cobalt germanide (CoGe2) in #140 by r2SCAN → average on-site IFC (Co) 131 N/m, average on-site IFC (Ge) 118 N/m
sodium tungsten phosphide (Na6WP4) in #186 by r2SCAN → average on-site IFC (Na) 35 N/m, average on-site IFC (W) 399 N/m, average on-site IFC (P) 131 N/m